Calculated properties

Si(001) with an overlayer of SiO2 (model 3), regular Si-Si bond with added O (charge 0; 1.5 Å into the Si from the interface; nearest its centre are O at 0.4 Å, Si at 1.5 Å and Si at 1.5 Å) in a stack by PBEsol on HSE06 geometries (remark: atoms' shifts narrowly missed their lab check; one small model of the interface) -> change in Si 2p binding energy on introducing the defect (initial-state model, single atom, lower in value of 2 kinds of site 3.4 Å from the defect centre) -0.07 eV, defect-induced Si 2p XPS binding energy shift in the initial-state approximation for the one atom of the higher-valued of 2 types located 3.4 Å from the center of the defect 0.23 eV, change in Si 2p binding energy on introducing the defect (initial-state model, single atom, lower in value of 2 kinds of site 3.5 Å from the defect centre) -0.42 eV, defect-induced Si 2p XPS binding energy shift in the initial-state approximation for the one atom of the higher-valued of 2 types located 3.5 Å from the center of the defect 0.44 eV, change in initial-state Si 2p binding energy caused by the defect at one atom 3.6 Å from its centre 0.11 eV, change in Si 2p binding energy on introducing the defect (initial-state model, single atom, lower in value of 2 kinds of site 3.7 Å from the defect centre) 0.06 eV
Ga diffusion along the Σ3(111)[1-10] symmetric tilt GB in fcc Cu by RPBE (remark: the same calculation in r2SCAN missed its lab check) -> energy of the segregated solute minus that at its most stable site in bulk Cu 0.00 eV
wurtzite GaN (space group P6_3mc), V_N–Sn_Ga complex, charge +1, spin 1/2, about C1 symmetry, nucleus: Ga with 4 N at 1.93 to 1.95 Å, 3.13 Å from the atom with the most spin by HSE06 (remark: the isotropic part lacks core polarization) -> A_iso(⁶⁹Ga) 50.8 MHz, dipolar hyperfine coupling T(⁶⁹Ga) (A∥ = A_iso + 2T) 2.69 MHz
rutile TiO2 (space group P42/mnm), vacancy of Ti, net spin 0 μB at charge -2 and 1 μB at charge -3, in a metastable form at charge -3 by r2SCAN (remark: one charge is never the lowest (negative U); one charge would lose its carrier to a band; depends on the cell's size; the host also self-traps holes; such values missed their lab check) -> emission linewidth at 0 K for hole capture by the -3 charge state 0.37 eV
Mo(110) with no preadsorbed species, band of the N-C stretch of CH3 bonded to N (one mode per cell) at the reacting site after the step NMe2* → NMe* + CH3* (earlier: NMe2 is adsorbed alone), 1.1 nm² cell by PBEsol (remark: the product may have lower forms) -> mean internuclear distance r of the bonds taking part in the stretch 1.458 Å
gas-phase proton-transfer reaction SiH2I2 + CH3CH(CH3)OH → SiHI2OCH(CH3)2 + H2 by transition-state theory with Eckart tunneling on ωB97M-V//ωB97X-D3(BJ) (remark: this method missed its lab check on rates) -> log10 of the bimolecular rate constant in cm³/(molecule·s) at 100 °C (high-pressure limit) -30.0, log10 of the bimolecular rate constant in cm³/(molecule·s) at 200 °C (high-pressure limit) -27.1, log10 of the bimolecular rate constant in cm³/(molecule·s) at 300 °C (high-pressure limit) -25.2, log10 of the bimolecular rate constant in cm³/(molecule·s) at 400 °C (high-pressure limit) -23.7
thermal ALD of MoSi2 on Si-terminated hexagonal MoSi2(10-11) from MoI4, then SiH4, then H2, doses: 10 Pa for 2 s then 100 Pa for 10 s then 100 Pa for 10 s, with 5 s purges by a mean-field microkinetic model on optB88-vdW//rev-vdW-DF2 (worse than guessing on published processes) (remark: this model missed its lab check; growth from the precursor alone may be false; saturation is unsure, as dense layers rebuild the surface; a dose's limit may be the assumed depth at some temperatures) -> lower bound of the atomic layer deposition temperature window, scanned over 50–400 °C 175 °C, top of the ALD temperature window over a 50 to 400 °C sweep 175 °C
a free-standing (100) film of 6 cation layers cut from polar orthorhombic (Pca21) Hf0.5Zr0.5O2, polar axis c, Hf and Zr in alternate planes, 1×2 cell, bare, doped with 2 Ga for Hf and 1 O vacancy per 51 Å² cell, dopants in the middle layers by LDA on r2SCAN+rVV10 geometries (remark: not checked against measurements; the doped film is only metastable) -> solution energy per Ga from beta-Ga2O3, precipitating monoclinic HfO2 1.027 eV per Ga
anatase TiO2 (I41/amd) doped with F on 0.781% of the O sites (4.6×10²⁰ cm⁻³), periodic array of neutral dopants, at the undoped r2SCAN lattice, no spin-orbit coupling by r2SCAN (remark: the same calculation in HSE06 missed its lab check) -> rigid-band optical mass m*_opt along c of the undoped crystal at matched electron density 5.09 m_0, optical effective mass normal to c of the undoped host at the same electron density in the rigid-band approximation 0.541 m_0
gas-phase dissociative ionization e⁻ + InCl2(iPr-amd) → InCl2 + iPr-amd⁺ (rearranged) + 2 e⁻, iPr-amd: N,N'-diisopropylacetamidinato by r2SCAN-D4//ωB97X-D3(BJ) (remark: not checked against measurements) -> thermochemical reaction threshold ΔE(0 K) 9.11 eV
cation-terminated In0.5Ga0.5As(001)/Al2O3 heterostructure, O atom (bonded to 1 Si at 1.57 Å and 1 Al at 1.90 Å with an angle of 151°; bonded to the added Si; 0.4 Å into the amorphous Al2O3 from the interface) at a Ga dangling bond (backed by two As and one O) with Si in place of the Ga (charge +2; 0.9 Å into the In0.5Ga0.5As from the interface) in a stack by PBEsol ΔSCF on HSE06 geometries (remark: atoms' shifts narrowly missed their lab check; one small model of the interface; the alloy is an ordered stand-in; includes a wider rearrangement of the stack; the defect has rebonded away from its first site) -> O 1s binding energy shift with respect to the same atom without the defect 0.98 eV, O 1s binding-energy shift excluding final-state screening, vs. the same atom with no defect 1.00 eV, final-state contribution to the O 1s core-level shift relative to the same atom without the defect -0.02 eV
F on O's site in amorphous In-Ga oxide (In:Ga = 1:2), at an O site originally bonded to Ga at 1.88 Å, Ga at 1.91 Å, Ga at 1.95 Å by DD-PBE0 (remark: a learned potential made the glass; not checked against measurements; one site in one model) -> Fermi level, counted upwards from the conduction band minimum, at which the ion takes two electrons and parts into a neutral O vacancy and a distant ion (charge +1) 0.31 eV
a-In-Ga-O (cation ratio In:Ga = 1:5), Ga atom (bonded to 4 O at 1.84 to 1.96 Å), defect-free, quenched sample 6 by HSE06 on r2SCAN geometries (remark: such values missed their lab check; a learned potential made the glass) -> ⁷¹Ga quadrupolar coupling constant C_Q -29.4 MHz
GaSb (space group F-43m), in shear on (111) along [1-10], other stresses relaxed by PBEsol -> shear force per unit deformed area at 1.4% shear strain 0.35 GPa, shear force per unit deformed area at 3.5% shear strain 0.90 GPa, shear force per unit deformed area at 7% shear strain 1.74 GPa, shear force per unit deformed area at 10.5% shear strain 2.49 GPa, shear force per unit deformed area at 14% shear strain 3.11 GPa, shear force per unit deformed area at 17.5% shear strain 3.51 GPa
SiHCH2CHCH2 adsorbate on a Ni/Si-terminated NiSi(010) slab (bulk axes b < a < c) by optB88-vdW//rev-vdW-DF2 (remark: the same calculation in rev-vdW-DF2 missed its lab check) -> E_f [CH4(g)/SiH4(g)/H2(g) reference] 0.81 eV
the reaction (CH3)2NNH2* → CH3N(CH2)NH2* + H* on Ni(111) by harmonic transition-state theory on optB88-vdW//rev-vdW-DF2 (remark: the same calculation in rev-vdW-DF2 missed its lab check on barriers) -> log10 of the rate constant of the forward reaction in s⁻¹ at 200 °C 5.7, log10 of the rate constant of the forward reaction in s⁻¹ at 300 °C 7.0, log10 of the rate constant of the forward reaction in s⁻¹ at 400 °C 8.0, lg(k_rev/s⁻¹) at 300 °C, site-normalised, unit coverages 6.4, log10 of the reaction probability per incident gas molecule at 300 °C 0.0
4H-SiC (space group P6_3mc), Be_Si–B_Si complex, 4H polytype, charge 0, spin 1/2, on the hexagonal site of Si and the hexagonal site of Si, about C1 symmetry, nucleus: C with 1 Be at 1.82 Å and 3 Si at 1.86 to 1.87 Å, with the most spin by HSE06 (remark: the cell is far too small for this state) -> smallest-magnitude principal value of the ¹³C hyperfine tensor -0.40 MHz, A(¹³C) principal value (second largest in magnitude) -0.65 MHz, A(¹³C) principal value (largest in magnitude) 29.7 MHz, core polarisation term of the ¹³C isotropic HFCC -11.8 MHz
(0001) face of α-quartz (SiO2), originally adsorbate-free and capped by Si-O-Si bridges, with 3.5 × 10¹⁴ O atoms/cm² each replaced by 2 Cl, reaction O(surface) + Cl2(g) → 2 Cl(surface) + 1/2 O2(g), 1.44 nm² cell by r2SCAN+rVV10 (remark: not checked against measurements; a rebuilt layer, which a real surface needn't reach) -> cumulative average reaction energy up to this coverage, starting from zero 0.09 eV
tetragonal PbTiO3 (space group P4mm), point defect K_Pb, in the growth that favours it most, with chemical potentials relative to the elements of -2.38 eV for K and -1.39 eV for Pb by r2SCAN with HSE06 band edges (remark: not checked against measurements) -> formation energy in the -1 charge state with the Fermi level at the valence band maximum 1.11 eV, formation energy for E_F in the middle of the band gap -0.42 eV
silicon nitride wet-etch step in which aqueous F⁻ with NH4⁺ breaks the Si-N bond of the model cluster Si(NH2)(OH)2-NH2, 3 further explicit waters, etchant at 1 mol/L, its parts already together, associative path by ωB97M-V/C-PCM//B3LYP-D4 (remark: this method missed its lab check) -> ΔG_RC relative to isolated reactants (T = 25 °C) 24.9 kJ/mol, relative Gibbs energy of TS1 (Si-F formation, 25 °C, separated reactants taken as zero) 47.2 kJ/mol, free energy of intermediate 1 (adduct) at 25 °C with respect to the separated reactants 29.5 kJ/mol, Gibbs energy ΔG of the 2nd intermediate (addition complex) relative to the infinitely separated reactants at 25 °C -20.5 kJ/mol, relative Gibbs energy of TS3 (Si-N scission, 25 °C, separated reactants = 0) -1.9 kJ/mol, Gibbs energy ΔG of the post-reactive complex relative to the reactants at infinite separation (25 °C) -57.6 kJ/mol
glassy Al3O3N, reaction Al-O + HCl → Al-Cl + H-O of one molecule with one Al-O bond, at one 1.7 Å bond picked for a low product, with the attacked Al bonded to 4 O, and the leaving O to 2 Al at an angle of 166° to the bond, in the product by r2SCAN+rVV10 (remark: a learned potential made the glass; other bonds change too; the molecule falls apart with no barrier; the attacked bond doesn't fully break) -> QTAIM charge of the attacked Al center 2.50 e, AIM charge on the departing oxygen atom -1.51 e, net atomic charge of the molecule's Cl from Bader analysis -0.85 e, Bader charge on the transferred H atom 0.64 e
sinoite (Si2N2O), point defect F_O, net spin 1 μB at charge 0 and 0 μB at charge -1, in a metastable form at charge 0 by HSE06 (remark: one charge is never the lowest (negative U); it has rearranged away from the named sites; such values missed their lab check) -> E_rel (q = 0, from the q = -1 geometry) 2.05 eV, E_rel (q = -1, from the q = 0 geometry) 3.22 eV
PbF2(111) in the β phase, reaction Pb* + F* + H(Me2amd)(g) → Pb(Me2amd)* + HF(g) (Me2amd = N,N'-dimethylacetamidinate) at a top Pb atom (originally bonded to 7 F), 1.35 nm² cell by rev-vdW-DF2//r2SCAN+rVV10 (remark: not checked against measurements; may include a rearrangement of the surface) -> ligand-uptake reaction energy 1.24 eV
amorphous multicomponent oxide with In, Ga and Zn cations in a mole ratio of 2:1:2, O atom (bonded to 2 In and 1 Ga; 3.27 Å from the defect) at interstitial H (charge +1; as a hydroxyl; nearest metals Zn at 2.4 Å, In at 2.7 Å, In at 2.7 Å, In at 2.8 Å and Zn at 2.9 Å) by LAK on r2SCAN geometries (remark: such values missed their lab check; a learned potential made the glass) -> ¹⁷O C_Q 4.45 MHz
aqueous conversion of [Hf(C6H5O)(OH)3(H2O)2] (distorted octahedral, singlet, ligand bound by 1 phenolic O) to [Hf(C6H5O)(OH)3(H2O)] (trigonal bipyramidal, singlet, ligand bound by 1 phenolic O), balanced by liquid water; ligand, in any protonation state: phenolate by ωB97M-V/SMD//B3LYP-D4 with no outer waters (remark: not checked against measurements) -> ΔG⦵ at 25 °C 20.8 kJ/mol
amorphous In-Ga-Zn oxide (In:Ga:Zn = 2:3:1), Ga atom (bonded to 4 O; 3.49 Å from the defect) at an O vacancy (charge 0; the missing O was bonded to 1 In and 2 Ga; nearest metals Ga at 1.7 Å, Ga at 1.8 Å, In at 2.6 Å, In at 3.2 Å and Zn at 3.5 Å) by HSE06 on r2SCAN geometries (remark: such values missed their lab check; a learned potential made the glass) -> ⁷¹Ga quadrupolar coupling constant C_Q 28.3 MHz
wurtzite ZnO (space group P6_3mc), point defect P_O, net spin 1 μB at charge +6 and 0 μB at charge +5 by r2SCAN (remark: it has rearranged away from the named sites; the same atoms are lower as another defect; an unsure charge correction; one vibration describes it poorly; one charge would lose its carrier to a band; from an extrapolated curve; such values missed their lab check) -> mean number of phonons emitted (Huang–Rhys factor) on relaxing in charge state +6 from the charge +5 geometry 63
RuO2 (space group P4_2/mnm), N trapped at a vacancy of O, N next to 3 Ru, including the vacancy's formation, N taken from NH3 with release of H2, removed O referred to the pure element by r2SCAN+rVV10 on rescaled r2SCAN geometries (remark: not checked against measurements; run without spin, though r2SCAN would give the crystal moments) -> solution energy without ZPE correction 3.46 eV, solution energy E_sol with r²SCAN ZPE 3.04 eV
diffusion of the pair of substitutional Al and a vacancy on Ta sites along the (10-13) twin boundary in WC-type TaN by PBEsol (remark: not checked against measurements; not relaxed in its magnetic state) -> excess migration barrier over bulk for the easiest direction -0.88 eV, migration barrier in the easiest direction minus the bulk's, plus the segregation energy -3.79 eV
beta-Ga2O3 (space group C2/m), Sr on Ga's site, charge +2, spin 3/2, on the Ga site with 6 O at a mean 2.00 Å, about Cs symmetry, nucleus: Ga with 4 O at 1.83 to 1.92 Å, 4.67 Å from the atom with the most spin, mean of 2 alike by PBEsol on HSE06 geometries (remark: a lower, rearranged state exists; a state with opposed spins is lower; the ground state is unsure; the isotropic part lacks core polarization) -> A_iso(⁶⁹Ga) -14.8 MHz, dipolar hyperfine coupling T(⁶⁹Ga) (A∥ = A_iso + 2T) 0.30 MHz
ordered Hf0.5Zr0.5O2 (space group Pc), V_O–Ga_Hf complex, polar orthorhombic phase, Hf and Zr in alternate (001) planes, charge 0, spin 1/2, on the O site with 2 Hf and 1 Zr at a mean 2.11 Å, about C1 symmetry, nucleus: O with 1 Hf at 2.03 Å, 1 Ga at 2.05 Å and 1 Zr at 2.15 Å, 2.05 Å from the atom with the most spin by HSE06 (remark: this charge is never the stable one) -> ¹⁷O A-tensor eigenvalue of smallest magnitude -65.0 MHz, ¹⁷O principal hyperfine coupling constant (middle by magnitude) -65.3 MHz, principal component of A(¹⁷O) with the largest absolute value -102 MHz, core contribution to the ¹⁷O Fermi contact term 9.19 MHz
amorphous multicomponent oxide with In, Ga and Zn cations in a mole ratio of 1:4:1, O atom (bonded to 1 In and 2 Ga; 3.07 Å from the defect) at interstitial H (charge -1; as H on metal; nearest metals In at 1.8 Å, In at 3.0 Å, Ga at 3.1 Å, Ga at 3.2 Å and Ga at 3.2 Å) by LAK on r2SCAN geometries (remark: such values missed their lab check; a learned potential made the glass; usually not the lowest form at this charge; includes a lasting rearrangement of the glass) -> ¹⁷O C_Q 4.81 MHz